Calculated properties

crystal  symmetry  system  method  remark  result
Mg-Sc-Au compound MgScAu2  P63/mmc  (10-10) slab, 11.8 Å film  vdW-DF2  -  density of states within about 0.2 eV of the Fermi level 0.741 states/eV per atom
BaMnS2O8  R-3  neutral Mn-on-S antisite, 36-atom cell  GGA-PBEsol  doubtful: the cell isn't fully relaxed  net spin moment of the cell 16 μB; largest spin moment on one atom 4.018 μB
Nb-Rh compound NbRh  P2/m  (001) slab, 4.5 Å film  GGA-PBEsol  -  work function 4.66 eV
Zr-Ni-Cu compound Zr4NiCu  I422  -  TASK  -  density of states within about 0.4 eV of the Fermi level 0.983 states/eV per atom
hafnium tantalum selenide Hf2TaSe6  R-3  -  r2SCAN+D3(BJ)  -  density 7.822 g/cm³; mean distance to the nearest neighbour 2.616 Å; lattice constant a 6.318 Å; lattice constant c 18.64 Å; mean distance from Hf to its 6 nearest neighbours 2.654 Å
hafnium nitride Hf6N5  C2/m  -  HSE  -  density of states within about 0.4 eV of the Fermi level 0.297 states/eV per atom
Pt-Pd-Bi compound Pt2Pd8Bi  C2/m  -  GGA-PBEsol  -  density of states within about 0.4 eV of the Fermi level 1.218 states/eV per atom; shear modulus (Hill average) 48.24 GPa; Young's modulus (Hill average) 133.9 GPa; Poisson's ratio (Hill average) 0.387; longitudinal speed of sound in a polycrystal 4.290 km/s; transverse speed of sound in a polycrystal 1.839 km/s
strontium magnesium iridium germanide Sr2MgIr4Ge3  P-4m2  neutral C_i, 30-atom cell  r²SCAN  -  largest shift of a host atom 0.549 Å
KSnH  P-1  In substituting for Sn, 1 in 12  TM  -  net spin moment of the cell 0.999 μB; largest spin moment on one atom 0.127 μB
beta-CuCNS  P63mc  Hf_Cu, 1 in 8  r2SCAN+D3(BJ)  -  net spin moment of the cell 3 μB; largest spin moment on one atom 0.536 μB
Zn2InSb2  P-3m1  -  GGA-PBEsol  -  density of states within about 0.2 eV of the Fermi level 0.314 states/eV per atom
Zr-Cu-Al compound ZrCu4Al8  Immm  neutral C_i, 26-atom cell, from the pure elements  BEEF-vdW  doubtful: it includes the strain energy of another functional's geometry  defect formation energy 0.89 eV
La-Ta-Ir compound LaTa2Ir2  I4/mmm  Ni_Ir, 25% Ni  DFT-LDA  -  density of states within about 0.4 eV of the Fermi level 0.783 states/eV per atom
Ba3Be3AsP2H3  R3  -  GGA-PBEsol  -  mean electron mass 1.67 electron masses
TiRh8  I4/mmm  (110) surface, 5.7 Å film  r²SCAN  -  mean distance to the nearest neighbour 2.612 Å; distance between the film's outermost nuclei 3.622 Å; shortest distance between two atoms 2.606 Å
molybdenum nitride MoN  P63/mmc  Zn_Mo (site 1 of 2), 1 in 16  r²SCAN  -  substitution energy 1.30 eV